Calculated properties

amorphous InGaZnO4 (cooled at 270 K/ps), O atom (bonded to 2 In and 1 Ga; 3.46 Å from the defect) at interstitial H (charge +1; as a hydroxyl; nearest metals Zn at 2.5 Å, Zn at 2.5 Å, In at 2.7 Å, Ga at 3.0 Å and Ga at 3.0 Å) by r2SCAN meta-GGA (remark: such values missed their lab check; a learned potential made the glass) => ¹⁷O quadrupolar coupling constant C_Q 5.60 MHz, η (EFG) 0.59